Computed values

Sr2InSnSe5 (space group Cmc2_1); r2SCAN+rVV10; field gradient Vzz (In) 8.48 ×10²¹ V/m²; field gradient's asymmetry (In) 0.73; quadrupole coupling size (In) 158 MHz; highest NQR line (In) 25.2 MHz; field gradient Vzz (Sn) -5.19 ×10²¹ V/m²; field gradient's asymmetry (Sn) 0.33